Computed values

Formula  Case  Method  Remark  Result
freestanding ZrO2 membrane with (110) faces and 8 cation layers, derived from the polar oIII polymorph (Pca2_1)  ε_biaxial = +3%, bare slab, polar axis ∥ [001]  r2SCAN+rVV10  the same calculation in HSE06 missed its lab check; the k-mesh can miss a band edge  ionization energy from the bulk VBM averaged over both surfaces 6.13 eV
slab model of the antipolar orthorhombic Pbca HfO2 (100) surface (free-standing, 6 cation layers)  bare slab, Miller indices for a 10.0 × 5.2 × 5.0 Å cell  one-shot HSE06 on r2SCAN+rVV10 orbitals and geometries  not checked against measurements; the k-mesh can miss a band edge  average ionization potential of the two surfaces 8.19 eV; Eea averaged over the two sides 2.69 eV; computed VBM–CBM gap (counting any surface states) 5.50 eV
freestanding Hf0.5Zr0.5O2 membrane with (001) faces and 6 cation layers, derived from the polar oIII polymorph (Pca2_1)  polar c axis, alternating Hf and Zr planes, 1 NH3 adsorbed on each surface per 26 Å² cell, surfaces labeled by the as-cut polarization  r2SCAN+rVV10  not checked against measurements; the film left that phase as it relaxed, and what it became depends on the search; sensitive to the arrangement of H; the k-mesh can miss a band edge  ionization energy at the positive polar face 5.42 eV; ionization energy (IE) at the face with negative polarization charge 5.40 eV; electron affinity of the positive polar surface 1.52 eV; electron affinity (negative polarization face) 1.50 eV; computed VBM–CBM gap (counting any surface states) 3.91 eV